clean Ta(110) surface, Mo atom (bonded to 4 Ta of the surface) of reacted MoCl5 (split into Mo (on Ta) and 5 × Cl (on Ta)), coverage = 0.81/nm2 by r2SCAN+rVV10 (remark: other products may be lower) -> min. Mo-Ta bond length (to surface) 2.43 Å, longest adsorbate–surface Mo–Ta bond 2.76 Å, vertical position with respect to the top non-H surface atom prior to adsorption 1.7 Å